hydroxyl-covered (0001) face of alpha-Al2O3 bearing 15.3 bridged OH groups per square nanometre, surface O atom (bonded to H and 2 Al, and to Hf of the adsorbate; donating 2 H bonds to O; level with the adsorbate-free surface's top heavy atom; one of 2 alike) beside the adsorbed product of the step O-H* + HfCl4 → O-HfCl3* + HCl, coverage 0.73 × 10¹⁴ cm⁻² by r2SCAN+rVV10 (remark: the product may have lower forms) -> O-H bond distance 0.98 Å, minimum bond distance r_min(O–Al) 1.86 Å, largest bond length d(O–Al) 2.08 Å, r(O_surf–Hf_ads) 2.25 Å, min. donated HB length (H···O) 2.01 Å
(0001) surface of 4H-SiC with every top-layer Si atom terminated by a single OH, surface O atom (bonded to H and Si, and to Al of the adsorbate; donating an H bond to O; 0.1 Å above the adsorbate-free surface's top heavy atom) beside intact adsorbed AlEt3, coverage 1.02 × 10¹⁴ cm⁻² by r2SCAN+rVV10 (remark: an idealized termination) -> O-H bond distance 1.00 Å, O-Si bond distance 1.71 Å, r(O_surf–Al_ads) 2.06 Å, hydrogen-bond distance from the donated H to the O acceptor 1.75 Å
hydroxylated monoclinic HfO2 (-111) facet with 2.3 terminal OH and 2.3 μ-OH groups per nm², surface O atom (bonded to H and Hf, and to Si of the adsorbate; 0.6 Å above the adsorbate-free surface's top heavy atom) beside reacted SiMe3Cl (split into C3H9Si (on O) and Cl (on Hf)), coverage 0.76 × 10¹⁴ cm⁻² by r2SCAN+rVV10 (remark: other products may be lower) -> O-H bond distance 0.97 Å, O-Hf bond distance 2.22 Å, r(O_surf–Si_ads) 1.72 Å
bare Rh(111) slab, O atom (bonded to H and O, and to Rh of the surface) of intact adsorbed H2O2, coverage 1.01 × 10¹⁴ cm⁻² by r2SCAN+rVV10 (remark: at best metastable, as a reacted form is lower) -> O-H bond distance 0.97 Å, internuclear distance of the oxygen-oxygen bond 1.46 Å, r(O_ads–Rh_surf) 2.19 Å, vertical distance above the highest heavy atom of the adsorbate-free surface 2.3 Å
Si(100)-(2×1), with one OH and one H on each dimer, and every OH on the same side of the row, surface O atom (bonded to H and Si, and to Hf of the adsorbate; level with the adsorbate-free surface's top heavy atom; one of 2 alike) beside intact adsorbed HfCl4, coverage 0.85 per nm² by r2SCAN+rVV10 -> O-H bond distance 0.97 Å, O-Si bond distance 1.71 Å, r(O_surf–Hf_ads) 2.37 Å
(2×1)-reconstructed Si0.5Ge0.5(100) with each dimer atom capped by a single H, O atom (in C5H9O2; bonded to H and C; donating an H bond to O) of reacted acetylacetone (enol) (turned into C5H9O2 (with H from the slab, on Si)), coverage 0.82 × 10¹⁴ cm⁻² by r2SCAN+rVV10 (remark: one random arrangement of the alloy; other products may be lower) -> O-H bond distance 0.97 Å, O-C bond distance 1.36 Å, hydrogen-bond distance from the donated H to the O acceptor 1.83 Å, vertical distance above the highest heavy atom of the adsorbate-free surface 3.4 Å
low-cristobalite SiO2 (101) facet terminated by single silanols at 4.9/nm², surface O atom (bonded to H and Si, and to Hf of the adsorbate; donating an H bond to O; level with the adsorbate-free surface's top heavy atom) beside the adsorbed product of the step Hf-O-H* + TiCl4 → Hf-O-TiCl3* + HCl (earlier: HfCl4 binds at O-H and loses Cl as HCl, then H2O replaces the grafted group's Cl with OH, releasing HCl (three times)), coverage 0.61 × 10¹⁴ cm⁻² by r2SCAN+rVV10 (remark: the product may have lower forms) -> O-H bond distance 0.98 Å, O-Si bond distance 1.69 Å, r(O_surf–Hf_ads) 2.26 Å, hydrogen-bond distance from the donated H to the O acceptor 2.30 Å
Mo(110)-(2×1) with 0.5 ML of O in threefold hollow sites, O atom (bonded to H and C; donating an H bond to O) of intact adsorbed acetic acid, coverage 0.89 × 10¹⁴ cm⁻² by r2SCAN+rVV10 -> O-H bond distance 1.04 Å, O-C bond distance 1.29 Å, hydrogen-bond distance from the donated H to the O acceptor 1.51 Å, vertical distance above the highest heavy atom of the adsorbate-free surface 2.3 Å
OH-terminated amorphous InGaZnO4 (6.9 OH nm⁻²), surface O atom (bonded to H and Ga, and to Zr of the adsorbate; donating an H bond to O; 1.1 Å below the adsorbate-free surface's top heavy atom) beside intact adsorbed ZrCp(NMe2)3, coverage 0.86 × 10¹⁴ cm⁻² by r2SCAN+rVV10 (remark: one small patch, and a learned potential made the glass; the surface is metastable, as it has a lower form; at best metastable, as a reacted form is lower) -> O-H bond distance 0.97 Å, O-Ga bond distance 1.94 Å, r(O_surf–Zr_ads) 2.12 Å, hydrogen-bond distance from the donated H to the O acceptor 2.29 Å
clean (001) face of TiSi2 in the C54 structure, O atom (bonded to H and C, and to Ti of the surface) of intact adsorbed EtOH, coverage 0.64 × 10¹⁴ cm⁻² by r2SCAN+rVV10 (remark: the thin slab distorts; the surface is metastable, as it has a lower form) -> O-H bond distance 0.97 Å, O-C bond distance 1.45 Å, r(O_ads–Ti_surf) 2.14 Å, vertical distance above the highest heavy atom of the adsorbate-free surface 2.2 Å
distorted cubic TaN(100) without adsorbates, O atom (bonded to H and C, and to Ta of the surface) of intact adsorbed acetic acid, coverage 0.65 × 10¹⁴ cm⁻² by r2SCAN+rVV10 (remark: the thin slab distorts; the surface is metastable, as it has a lower form; at best metastable, as a reacted form is lower) -> O-H bond distance 0.97 Å, O-C bond distance 1.56 Å, r(O_ads–Ta_surf) 2.22 Å, vertical distance above the highest heavy atom of the adsorbate-free surface 1.6 Å
bare Ru(0001) slab, O atom (bonded to H and C, and to Ru of the surface) of intact adsorbed EtOH, coverage 0.99 × 10¹⁴ cm⁻² by r2SCAN+rVV10 -> O-H bond distance 0.97 Å, O-C bond distance 1.45 Å, r(O_ads–Ru_surf) 2.25 Å, vertical distance above the highest heavy atom of the adsorbate-free surface 2.3 Å
hydroxylated monoclinic ZrO2(-111), with 4.5 bridging OH per nm², surface O atom (bonded to H and Zr, and to Hf of the adsorbate; 0.9 Å above the adsorbate-free surface's top heavy atom) beside intact adsorbed HfCl4, coverage 0.75 per nm² by r2SCAN+rVV10 (remark: a bond of the surface opens) -> O-H bond distance 0.96 Å, O-Zr bond distance 2.17 Å, r(O_surf–Hf_ads) 2.10 Å
hydroxylated wurtzite ZnO(0001), with 5.6 bridging OH per nm², surface O atom (bonded to H and 2 Zn; donating an H bond to O; 0.2 Å above the adsorbate-free surface's top heavy atom; one of 2 alike) beside the adsorbed product of the step OH* + MeSO3H → O3SMe* + H2O, coverage 0.92 per nm² by r2SCAN+rVV10 (remark: the slab has an unscreened polarization field; the product may have lower forms) -> O-H bond distance 0.96 Å, minimum bond distance r_min(O–Zn) 1.99 Å, largest bond length d(O–Zn) 2.10 Å, hydrogen-bond distance from the donated H to the O acceptor 2.01 Å
gaseous formic acid (HCOOH), O atom (bonded to H and C), molecule in vacuo by r2SCAN+rVV10 -> O-H bond distance 0.97 Å, O-C bond distance 1.34 Å
bare Ir(111), O atom (bonded to H and C, and to Ir of the surface) of intact adsorbed MeOH, coverage 0.98 per nm² by r2SCAN+rVV10 -> O-H bond distance 0.97 Å, O-C bond distance 1.44 Å, r(O_ads–Ir_surf) 2.23 Å, vertical distance above the highest heavy atom of the adsorbate-free surface 2.3 Å
hydroxylated cubic bixbyite Y2O3(111) (3.1 bridging OH/nm²), surface O atom (bonded to H and 3 Y; 0.1 Å below the surface's top heavy atom; one of 3 alike) by r2SCAN+rVV10 -> O-H bond distance 0.96 Å, minimum bond distance r_min(O–Y) 2.40 Å, largest bond length d(O–Y) 2.47 Å
bare Al(111) slab, O atom (bonded to H, and to 3 Al of the surface) of intact adsorbed OH, coverage 0.91 × 10¹⁴ cm⁻² by r2SCAN+rVV10 -> O-H bond distance 0.97 Å, shortest O–Al bond length to the surface 2.03 Å, maximum O–Al bond distance to the substrate 2.05 Å, vertical distance above the highest heavy atom of the adsorbate-free surface 1.1 Å
bare NiAl (110) substrate, O atom (bonded to H and C, and to Al of the surface; donating an H bond to O) of intact adsorbed hexafluoroacetylacetone (enol), coverage 1.08 × 10¹⁴ cm⁻² by r2SCAN+rVV10 -> O-H bond distance 1.00 Å, O-C bond distance 1.48 Å, r(O_ads–Al_surf) 1.89 Å, hydrogen-bond distance from the donated H to the O acceptor 1.71 Å, vertical distance above the highest heavy atom of the adsorbate-free surface 1.8 Å
fully oxygen-covered TiN(111), with the O adatoms extending the N sublattice and a third of them carrying H, O atom (in HO2; bonded to H and O, and to Ti of the surface) of reacted O2 (turned into HO2 (with H from the slab, on Ti)), coverage 1.08 × 10¹⁴ cm⁻² by r2SCAN+rVV10 (remark: an idealized termination; other products may be lower) -> O-H bond distance 0.97 Å, internuclear distance of the oxygen-oxygen bond 1.47 Å, r(O_ads–Ti_surf) 2.17 Å, vertical distance above the highest heavy atom of the adsorbate-free surface 2.4 Å